Computed values

According to DFT (r2SCAN), PdGeS (Pca2$_{1}$, #29) has an E$_{form}$ of -0.50 eV/atom.
At the DFT (r2SCAN) level, Ni$_{2}$AgSn (Ama2, #40) (at 6 GPa) shows a V/N of 14.0 Å³/atom.